First-principles data

ZnV₂Cl₆ (space group C2/m, no. 12) | DFT-HSE06 | size of the largest magnetic moment inside any vanadium atomic sphere 2.48 Bohr magnetons
Cs₂(SeH)I (space group P2₁/m, no. 11) | r2SCAN+rVV10 | E_form -1.25 eV atom⁻¹